* Si-doped polar orthorhombic Hf₀.₅Zr₀.₅O₂ (Pca2₁) with Si on 6.25% of cation sites, (001) growth plane, -2% biaxial strain, disorder represented by a single quasi-random Hf₁₅Zr₁₅Si₂O₆₄ supercell: r2SCAN+rVV10 mean Born effective charge of Si 4.20 e, mean Born effective charge of Hf 5.23 e, mean Born effective charge of Zr 5.30 e, mean Born effective charge of O -2.60 e
* Zn-Si co-doped wurtzite Al₀.₆₇Sc₀.₃₃N with 2.08% Zn and 2.08% Si on the cation sites, stress-free, Al₃₀Sc₁₆SiZnN₄₈ SQS supercell, one configuration: r2SCAN+rVV10 mean Born effective charge of Si (perpendicular to c) 3.19 e, mean Born effective charge of Si (along c) 3.46 e, mean Born effective charge of N (perpendicular to c) -2.75 e, mean Born effective charge of N (along c) -2.93 e